Calculated properties

| formula | space group | system | functional | remark | result |
|---|---|---|---|---|---|
| CsGeBi | P2_1/c | no spin | DFT-r2SCAN | - | theoretical density 5.10 g/cm^3; crystal binding energy relative to isolated atoms 2.57 eV/atom |
| molybdenum diselenide | P6_3/mmc | carriers: holes | a thermal average over PBEsol's bands (fitted to HSE06's) | - | HSE06 hole conductivity mass m*_cond 0.785 mₑ |
| RbNi2CoO6 | C2/m | - | r2SCAN+U | - | compression modulus 75 GPa |
| Bi2AsS2 | C2/m | - | AMSET without the carriers' screening of phonons (r2SCAN's bands fitted to HSE06's, with spin-orbit coupling) | - | Fröhlich scattering fraction for holes in the impurity-free crystal at 900 K 98 %; AMSET peak σS² along the most favorable axis divided by σS² along the least favorable axis at equal p-type doping and 900 K 18.4; peak thermoelectric power factor (PF) for holes along the most favorable axis calculated with AMSET at 900 K 9.4 μW/(cm K²); electrical conductivity σ computed with AMSET for 10¹⁹ cm⁻³ hole doping at 900 K 151 S/cm; hole drift mobility μ computed using AMSET at a carrier density of 10¹⁹ cm⁻³ and 900 K 26 cm²/Vs |
| TlCu2SbS4 | P3_121 | - | DFT-HSE06 | - | mean atomic volume 23.2 Å³ per atom |
| Np2Cr2C3 | C2/m | - | DFT-r2SCAN | only rough, in a semimetal | intermediate-to-maximum principal plasma frequency ratio 0.99 |
| Sc4AlO3 | P6_3/mmc | - | DFT-r2SCAN | - | heat of formation -2.46 eV/atom |
| NaBC5 | P-6m2 | - | G₀W₀@r2SCAN | - | electron Fermi-surface complexity factor from one-shot GW 4.7; smallest principal electron effective mass (G₀W₀) 0.11 mₑ; me* (G0W0, heaviest direction) 1.96 mₑ; assured G₀W₀ conduction-band complexity factor 4.7; assured conduction-band density of states effective mass in the G0W0 approximation 0.44 mₑ |